Simulation summary

TiBr<sub>2</sub> (titanium(II) bromide), 2D sheet; HSE06; ionization energy: 4.91 eV
ordered GaSe<sub>0.5</sub>S<sub>0.5</sub>, 2D sheet, -0.5% in-plane biaxial strain; RPBE (remark: doubtful); ionization energy: 5.97 eV